{"formula": "Cl-terminated Si(111) (one Cl per top-layer Si atom)", "case": "Al atom (in C4H10AlO; bonded to O and C, and to Cl of the surface) of reacted AlMe2(OiPr) (split into C4H10AlClO (with Cl from the slab, with no bond to the surface) and CH3 (on Si)), surface concentration Γ = 0.87 nm⁻²", "xc": "r²SCAN ΔSCF on r²SCAN+rVV10 geometries", "remark": "its lab check passed, but had no case like this; its calibration, in a metal, may not carry over; other products may be lower", "core-level Al 2p3/2 binding energy (from the vacuum level of the adsorbate-free surface, calibrated to one measured line) [eV]": 79.68}
{"formula": "Ruddlesden-Popper Sr4Zr3O10", "case": "(001) film at -2% biaxial strain, space group P21/c, the ideal Ruddlesden-Popper cell's axes a ≤ b", "xc": "PBEsol on r²SCAN+rVV10 geometries", "remark": "not checked against measurements; the Ruddlesden-Popper cell can't hold tilts that may lower it", "mean Born effective charge of O along a [e]": -2.75, "mean Born effective charge of O along b [e]": -2.75, "mean Born effective charge of O along c [e]": -2.68}
{"formula": "monoclinic HfO2", "sg": "P21/c", "case": "La on Hf's site next to interstitial H, in its lowest form at each charge", "xc": "HSE06", "remark": "the supercell may bias an open shell's anisotropy; not checked against measurements", "change in formation energy at a hydrostatic volume change of -1.5% (charge +1, Fermi level at the valence band top) [meV]": 251, "change in formation energy at a hydrostatic volume change of +1.5% (charge +1, Fermi level at the valence band top) [meV]": -298, "change in formation energy at -2% biaxial strain in the (001) plane (charge +1, Fermi level at the valence band top) [meV]": 448, "change in formation energy at +2% biaxial strain in the (001) plane (charge +1, Fermi level at the valence band top) [meV]": -498, "change in formation energy at -1% strain under uniaxial stress along [100] (charge +1, Fermi level at the valence band top) [meV]": 15, "change in formation energy at +1% strain under uniaxial stress along [100] (charge +1, Fermi level at the valence band top) [meV]": -31}
{"formula": "S diffusion along the coincidence interface of Ru(0001) with Si-terminated 3C-SiC(111)", "case": "4:3 heterointerface supercell, azimuthal angle 30°, misfit strain of 1.4% and 1.4% accommodated in SiC", "xc": "RPBE", "remark": "the same calculation in r2SCAN missed its lab check; an idealized interface", "migration barrier of the pair of substitutional S and a vacancy on Ru sites (along [2-1-10]) [eV]": 1.44, "migration barrier of the pair of substitutional S and a vacancy on Ru sites (along [01-10]) [eV]": 1.44, "migration barrier of the S interstitial or interstitialcy (along [2-1-10]) [eV]": 0.83, "migration barrier of the S interstitial or interstitialcy (along [01-10]) [eV]": 0.83}
{"formula": "cubic AsGa", "case": "Se_{As}-Vac_{Ga} associate, charge 0, spin 1, about Cs symmetry, nucleus: As with 4 Ga at 2.45 to 2.47 Å, 4.08 Å from the atom with the most spin, mean of 2 alike", "xc": "PBEsol on HSE06 geometries", "remark": "the ground state is unsure", "quadrupole coupling eQVzz/h of ⁷⁵As [MHz]": 9.37, "net spin on the atom (in its Voronoi cell) [electrons]": 0.045}
{"formula": "(010)-oriented 180° domain boundary in polar orthorhombic ZrO2, space group Pca2_1", "case": "ε_biaxial = +1% in the plane perpendicular to the polar axis, tetragonal pattern preserved, polar layers in register", "xc": "LDA on r²SCAN+rVV10 geometries", "remark": "not checked against measurements; may be far too low, as this method favours a form midway through the step", "barrier for the whole wall to move one step (with oxygen staying in its cation tetrahedron) [mJ/m²]": 9.8}
{"formula": "bixbyite In2O3", "sg": "Ia-3, cubic", "case": "Na_{In} center, In site with C2 symmetry, charge state -2, free-carrier scattering neglected, defect concentration 1 × 10²⁰ cm⁻³", "xc": "PBEsol (partly with r²SCAN force constants) + T-matrix and Boltzmann transport", "remark": "the same calculation in r2SCAN missed its lab check on dopants that give free carriers; the change in the bonds probably reaches beyond the atoms calculated", "lattice thermal conductivity at 300 K (with only the defect's mass change) [W/(m K)]": 12.3}
{"formula": "amorphous SiOₓ with x = 1.5 (modelled as Si44O66)", "case": "reaction Si-O + H2 → Si-H + H-O of one molecule with one Si-O bond, at one 1.6 Å bond picked as typical, with the attacked Si bonded to 4 O, and the leaving O to 2 Si at an angle of 156° to the bond, at the transition state", "xc": "r²SCAN+rVV10", "remark": "the glass is a bond-switching model; the attacked bond doesn't fully break; a higher saddle may lie on the way", "imaginary wavenumber with the rest of the glass held still [cm-1]": 936, "distance from the attacked Si to the leaving O [Å]": 1.80, "distance from the attacked Si to the molecule's attacking H [Å]": 1.62, "distance from the molecule's attacking H to the transferred H [Å]": 1.21, "distance from the leaving O to the transferred H [Å]": 1.10}
{"formula": "a-Ga-Zn-O (cation ratio Ga:Zn = 5:1)", "case": "O atom (bonded to 3 Ga and 1 Zn; to 2 Ga and 1 Zn without the defect; 2.57 Å from the defect) at an O vacancy with one H 2.4 Å away (charge -1; as H on metal; the missing O was bonded to 2 Ga and 1 Zn; the metals nearest to the vacant site are Ga at 1.5 Å, Zn at 1.7 Å, Ga at 2.1 Å, Ga at 2.6 Å and Ga at 2.9 Å)", "xc": "HSE06 on r²SCAN geometries", "remark": "such values missed their lab check; a learned potential made the glass; metals trap two of the electrons", "quadrupole coupling C_Q of ¹⁷O [MHz]": 2.16}
{"formula": "amorphous In-Ga-Zn oxide (In:Ga:Zn = 2:3:1)", "case": "Ga atom (bonded to 4 O; 3.64 Å from the defect) at an O vacancy (charge +2; the missing O was bonded to 3 In; nearest metals In at 2.2 Å, In at 2.4 Å, In at 2.7 Å, Ga at 2.8 Å and Zn at 3.3 Å)", "xc": "HSE06 on r²SCAN geometries", "remark": "such values missed their lab check; a learned potential made the glass", "quadrupole coupling C_Q of ⁷¹Ga [MHz]": -13.9}
{"formula": "an extra In atom in amorphous TiO2", "case": "charge +3, mean over cells", "xc": "r²SCAN", "remark": "not checked against measurements; a learned potential made the glass; a lower path may be missing", "barrier to migrate 10 Å from its lowest site [eV]": 2.82}
{"formula": "fluorine-terminated m-HfO2(-111) with a F surface density of 18.3 nm⁻²", "case": "reaction Hf* + 4 F* + 2 SiCl4(g) → Hf vacancy + HfF2Cl2(g) + 2 SiFCl3(g) at a top Hf atom (originally bonded to 6 F; already out on the surface, 6.3 Å from its lattice site), restructured surface, 1.31 nm² supercell", "xc": "r²SCAN+rVV10", "remark": "this method missed its lab check on which materials etch; the surface has many rebuilt forms, and lower ones may exist; the surface is metastable, as it has a lower form", "overall reaction energy per atom removed [eV]": 1.88}
{"formula": "hexagonal La2O3", "sg": "P-3m1", "case": "Sn on La's site, net spin 0 μB at charge -1 and 1 μB at charge -2, in a metastable form at charge -1", "xc": "HISS + one-dimensional multiphonon theory with HSE06 coupling", "remark": "one charge is never the lowest (negative U); one vibration describes it poorly; from an extrapolated curve; such values missed their lab check badly, and real capture can be far faster", "direct multiphonon capture cross-section at 300 K (electron capture at charge -1) [cm²]": 6.8e-22}
{"formula": "heterobilayer of HfSSe over HfSe2, stacked AbC AcB, with atomic planes Se, Hf, S from the bottom up in the upper layer", "case": "stacking sequence read from the bottom up, capital letters denote anions, lattice-matched by strain", "xc": "LDA", "remark": "not checked against measurements; rough, as the gap is nearly or fully closed", "valence band maximum relative to the vacuum above [eV]": -5.327, "conduction band minimum relative to the vacuum above [eV]": -5.242}
{"formula": "Mo", "sg": "Im-3m, cubic", "case": "random substitution of molybdenum by sulfur, N_defects/N_sites = 12.0/100", "xc": "PBEsol", "root-mean-square displacement of the atoms from their lattice sites [Å]": 0.17, "largest principal strain against the perfect crystal at equal volume (in any cell, uncertain by up to 2 points) [%]": 1.1}
{"formula": "Ru(0001) with 0.25 ML of O in hcp hollows, (2×2)", "case": "gain peak (mostly the umbrella of CH3 bonded to Pt; the lower in wavenumber of 2 such) in the infrared difference spectrum (after less before, reacting groups only, field normal to the surface, 20 cm-1 line width) of the step Pt(MeCp)Me3 → C9H15Pt* + H* (Pt(MeCp)Me3 dissociates at a C-H bond of the ring's methyl), lateral cell size 1.0 nm²", "xc": "r²SCAN+rVV10", "remark": "such values missed their lab check in r2SCAN+rVV10; the product may have lower forms", "harmonic wavenumber [cm-1]": 1234}